Task: estimate the DFT-r2SCAN result for Sr3Ni4Ir2 (space group C2/m).
Answer: formation energy -0.14 eV atom⁻¹

Q: What does r2SCAN+rVV10 give for PtRh₃Te₈ (space group #12)?
A: The formation energy is -0.45 eV atom⁻¹.